formula	symmetry	theory	V 3d partial density of states at the Fermi level per eV per V atom	W 5d partial density of states at the Fermi level per eV per W atom	Al 3p partial density of states at the Fermi level per eV per Al atom
orthorhombic V₃W₃Al₂	Pmm2	r2SCAN	1.29	0.58	0.22